Calculated properties

* PtRh2La3 (R-3c, No. 167): r2SCAN density 8.89 g/cm³, energy above competing phases 7 meV/atom, cohesive energy 5.68 eV/atom, states at Fermi level 0.69 per eV per atom
* Co7Ti (Fm-3m, No. 225), (331) face: r2SCAN surface energy 2.6 J/m2
* Ti3Cu4S6 (P2_1/m, No. 11), (10-1) face: r2SCAN surface energy 0.5 J/m2
* ThCr2Si2-type Co2BaAs2: r2SCAN largest atomic moment 1.12 μB, magnetisation 0.00 T, size of the spin polarisation at Fermi level 0.00 %, lead of parallel spins over the best other order -8 meV per magnetic atom